[r2SCAN+rVV10] Bi5CsS8 in C2/m: calculated VBM–CBM gap = 1.27 eV
[r2SCAN] CN in Pnnm: calculated VBM–CBM gap = 4.13 eV